Simulation summary

## Ag3Cu3P2S8 (P1)
r2SCAN shifted to the HSE06 gap results
refractive index at 589 nm (nearly perpendicular to the ab plane): 2.78
refractive index at 589 nm (at 9° from b): 2.81
refractive index at 589 nm (at 7° from a): 2.85

## KEuPS4 (P21/m)
HSE results
calculated least direct gap: 2.17 eV

## ZrMnGa2 (P4/mmm, #123)
r²SCAN results
permittivity at 633 nm (ε1): 3.0
permittivity at 633 nm (ε2): 19

## Sr2Mn3As2O2 (I4/mmm, #139)
r²SCAN results
plasma frequency: 1.51 eV
rms Fermi velocity: 2.31 ×10⁵ m/s
resistivity times mean free path: 66.7 ×10⁻¹⁶ Ω m²
lowest plasma frequency: 0.21 eV
highest plasma frequency: 1.84 eV
resistivity times mean free path along best axis: 45.2 ×10⁻¹⁶ Ω m²

## CsK2FeCl5 (I4/mcm, #140)
r2SCAN+U+rVV10 results
electron density of states mass: 22 m_e
effective density of conduction states at 300 K: 2.6e+21 per cm³
distance to the next conduction band of its spin: 0.42 eV
hole density of states mass: 18 m_e
effective density of valence states at 300 K: 1.9e+21 per cm³
distance to the next valence band of its spin: 0.58 eV

## MnPt3Ge (P-1, #2)
r²SCAN results
net moment: 0.00 μB per atom

## Sc4IrGa3 (P4/mmm, #123)
r²SCAN results
electrons per atom (filled shells, Sc 3d): 1.9
band centre from the Fermi level (filled shells, Sc 3d): -2.30 eV
electrons per atom (filled shells, Ir 5d): 8.1
band centre from the Fermi level (filled shells, Ir 5d): -3.16 eV
electrons per atom (filled shells, Ga 4s): 1.2
band centre from the Fermi level (filled shells, Ga 4s): -6.77 eV

## TlUO3Cl (P21/m)
r2SCAN+rVV10 results
electron mass (along b): 7.9 m_e